Calculated properties

Calculations on LiBF4 (space group P3_121, trigonal) with r2SCAN meta-GGA yield a rigidity modulus of 6.5 GPa and an elastic modulus (E) of 16 GPa.
With r²SCAN+rVV10, we obtain for P5N5Br10 (space group P1, triclinic) a calculated smallest direct band-gap energy Eg,dir of 3.71 eV.
With r2SCAN meta-GGA, we obtain for LiInSn5 (space group I-4m2) an E_form of -0.1 eV per atom.
With r2SCAN meta-GGA, we obtain for TmPd6Sb (space group P4/mmm, tetragonal) a theoretical density of 11.73 g/cc and a density of states at the Fermi level of 0.233 per eV per atom.
With GGA-PBE, we obtain for NaLaRuH6 (space group F-43m, cubic) a cell volume per atom of 11 Å³ per atom.
Calculations on CrVO3 (space group Pnma, orthorhombic) with r²SCAN+U yield a cell volume per atom of 10 Å³ per atom.
With HSE06 hybrid DFT, we obtain for β-Ni2P2O7 a calculated electronic band gap of 5.3 eV.
Calculations on CsLu2AuO4 (space group P-6m2, hexagonal) with HSE06 hybrid DFT yield a calculated smallest direct band-gap energy Eg,dir of 3.10 eV, a calculated electronic band gap Eg with SOC included of 2.86 eV, a theoretical density of 9.21 g/cc and an energy above the lowest-energy combination of other phases of 129 meV atom⁻¹.